First-principles data

GGA-PBE gives Fe7Co4Ni3 [P4/mmm] (-1% uniaxial strain along [001]) a calculated energy gap of 0.00 eV. revPBE predicts that Mg3PAs [Cmme] (+1.2% strain applied along the [001] axis) has a calculated energy gap of 0.52 eV.